We ran optB88-vdW//r2SCAN+rVV10 on tricarbonyl(1,3-cyclohexadiene)ruthenium adsorbed on a full inhibitor layer of aniline (bound by aniline → C6H6N* + ½ H2; 4.5 per nm²), less one molecule per cell, on bare TiN(100) (1.78 nm² cell) (remark: not checked against measurements) and found that its molecular adsorption energy, E(surface + molecule) − E(surface) − E(molecule) is -0.76 eV.

When tris(acetylacetonato)ruthenium adsorbed on amorphous Al2O3 surface bearing 7.2 OH groups per nm² (lateral cell area: 2.22 nm²) is calculated with optB88-vdW//r2SCAN+rVV10 (remark: not checked against measurements; a lower, reacted state exists; one patch of a glass that a learned potential made; the slab has a lower form), the molecular adsorption energy, E(surface + molecule) − E(surface) − E(molecule) is -1.82 eV.

We ran r2SCAN+rVV10 on HfCl4 adsorbed on a full inhibitor layer of phenylphosphonic acid (bound by PhPO3H2 + OH* → PC6H6O3* + H2O; 3.4 per nm²) on amorphous SiO2 surface bearing 4.1 OH groups per nm² (lateral cell area: 1.45 nm²) (remark: not checked against measurements; includes a rearrangement of the surface; one patch of a glass that a learned potential made; the slab has a lower form) and found that its molecular adsorption energy, E(surface + molecule) − E(surface) − E(molecule) is -1.53 eV.

When MoO2Cl2 adsorbed on a full inhibitor layer of aniline (bound by aniline + NH2* → C6H6N* + NH3; 3.8 per nm²) on aminated monoclinic HfO2(001), with 3.8 bridging NH2 and 3.8 bridging OH per nm² (1.06 nm² cell) is calculated with rev-vdW-DF2//r2SCAN+rVV10 (remark: not checked against measurements; the slab has a lower form), the molecular adsorption energy, E(surface + molecule) − E(surface) − E(molecule) is -0.41 eV.

When W(CO)6 adsorbed on a full inhibitor layer of butanethiol (bound by BuSH → C4H9S* + ½ H2; 6.1 per nm²), less one molecule per cell, on clean W(110) (lateral cell area: 1.48 nm²) is calculated with r2SCAN+rVV10 (remark: not checked against measurements; the reference layer relaxed to a lower form), the molecular adsorption energy, E(surface + molecule) − E(surface) − E(molecule) is -0.56 eV.

When bis(ethylcyclopentadienyl)ruthenium adsorbed on a full inhibitor layer of 3-hexyne (bound by hexyne + H* → C6H11*; 2.8 per nm²), less one molecule per cell, on Co native oxide surface model: wurtzite CoO(0001), 5.7 OH/nm², all bridging (lateral cell area: 1.40 nm²) is calculated with r2SCAN+rVV10 (remark: not checked against measurements), the molecular adsorption energy, E(surface + molecule) − E(surface) − E(molecule) is -0.93 eV.

We ran rev-vdW-DF2//r2SCAN+rVV10 on bis(cyclopentadienyl)dimethylhafnium adsorbed on a full inhibitor layer of 3-hexyne (bound by hexyne → C6H9* + ½ H2; 3.2 per nm²), less one molecule per cell, on clean Ru(0001) (lateral cell area: 1.57 nm²) (remark: not checked against measurements) and found that its molecular adsorption energy, E(surface + molecule) − E(surface) − E(molecule) is -0.51 eV.

When H2 adsorbed on a full inhibitor layer of butyl(dimethylamino)dimethylsilane (bound by SiMe2(nBu)(NMe2) → SiC8H20N* + ½ H2; 1.3 per nm²) on clean Cu(111) (lateral cell area: 1.48 nm²) is calculated with optB88-vdW//r2SCAN+rVV10 (remark: r2SCAN+rVV10 missed its lab check on layers' densities and losses), the molecular adsorption energy, E(surface + molecule) − E(surface) − E(molecule) is -0.12 eV.

We ran optB88-vdW//r2SCAN+rVV10 on MoCl5 adsorbed on a full inhibitor layer of butanethiol (bound by BuSH + NH2* → C4H9S* + NH3; 3.4 per nm²) on silicon (100)-(2×1) surface in which every dimer carries one NH2 group and one hydrogen atom (NH2 always on the same side of the row) (lateral cell area: 1.18 nm²) (remark: not checked against measurements) and found that its molecular adsorption energy, E(surface + molecule) − E(surface) − E(molecule) is -0.87 eV.

We ran RPBE//r2SCAN+rVV10 on tetraisopropoxohafnium adsorbed on clean Pt(111) (lateral cell area: 1.67 nm²) (remark: not checked against measurements; its electronic state is in doubt) and found that its molecular adsorption energy, E(surface + molecule) − E(surface) − E(molecule) is 1.13 eV.

When trimethoxy(propyl)silane adsorbed on bare cubic TaN(100), distorted (lateral cell area: 1.54 nm²) is calculated with optB88-vdW//r2SCAN+rVV10 (remark: not checked against measurements; a structure isn't fully relaxed; its electronic state is in doubt; the ideal slab's distortion is peculiar to this cell), the molecular adsorption energy, E(surface + molecule) − E(surface) − E(molecule) is -3.03 eV.

We ran rev-vdW-DF2//r2SCAN+rVV10 on MoCl5 adsorbed on a full inhibitor layer of butyltrihydroxysilane (bound by Si(nBu)(OH)3 + NH2* → SiC4H11O3* + NH3; 3.4 per nm²) on amorphous Si3N4 film surface with NH2 and NH site densities of 4.3 and 4.3 nm⁻², respectively (lateral cell area: 1.16 nm²) (remark: not checked against measurements; its electronic state is in doubt; one patch of a glass that a learned potential made; the slab has a lower form) and found that its molecular adsorption energy, E(surface + molecule) − E(surface) − E(molecule) is -0.56 eV.

When bis(cyclopentadienyl)dihydridomolybdenum adsorbed on a full inhibitor layer of acetic acid (bound by AcOH → C2H3O* + O* + ½ H2; 3.9 per nm²) on clean Mo(110) (lateral cell area: 1.54 nm²) is calculated with r2SCAN+rVV10 (remark: not checked against measurements), the molecular adsorption energy, E(surface + molecule) − E(surface) − E(molecule) is -0.84 eV.

When H2 adsorbed on amorphous MoO3 with 4.1 OH per nm² (a model of molybdenum's native oxide), carrying the product of Mo(MeCp)(CO)2(NO) → Mo(MeCp)(CO)(NO)* + CO (lateral cell area: 1.46 nm²) is calculated with rev-vdW-DF2//r2SCAN+rVV10 (remark: not checked against measurements; one patch of a glass that a learned potential made; the precursor's own reaction is doubtful), the molecular adsorption energy, E(surface + molecule) − E(surface) − E(molecule) is -0.08 eV.

We ran ωB97M-V//r2SCAN+rVV10 on (cyclopentadienyl)tris(dimethylamido)hafnium adsorbed on (0001) face of 4H-SiC with a single OH on every outermost silicon (lateral cell area: 0.98 nm²) (remark: not checked against measurements; on the hexagonally stacked one of this polytype's two terraces) and found that its molecular adsorption energy, E(surface + molecule) − E(surface) − E(molecule) is -0.88 eV.

We ran r2SCAN+rVV10 on MoCl5 adsorbed on a full inhibitor layer of (dimethylamino)trimethylsilane (bound by SiMe3(NMe2) → SiC5H14N* + ½ H2; 2.0 per nm²), less one molecule per cell, on clean Rh(111) (lateral cell area: 0.99 nm²) (remark: not checked against measurements; r2SCAN+rVV10's magnetism here may be an artefact) and found that its molecular adsorption energy, E(surface + molecule) − E(surface) − E(molecule) is -4.48 eV.